First-principles data

C on O's site with added H near the interface of amorphous SiO2 on amorphous InGaZnO4, 2.5 Å into the amorphous InGaZnO4 from interface 2 by HISS (remark: one site in one model; a metastable level in HSE06; the glass itself may hold the carrier; the passivant doesn't stay bonded at the defect; includes a wider rearrangement of the stack; an unsure charge correction; the same calculation in HSE06 missed its lab check) => (+7/+6) charge transition level above the a-InGaZnO4 VBM 3.17 eV
near-interface N_O plus F in an a-Al2O3/a-InGaZnO4 stack, a-InGaZnO4 side of interface 1, d = 6.5 Å by HSE06 (remark: one site in one model; the glass itself may hold the carrier; includes a wider rearrangement of the stack; this method missed its lab check) => (+2/+1) charge transition level above the a-InGaZnO4 VBM 2.40 eV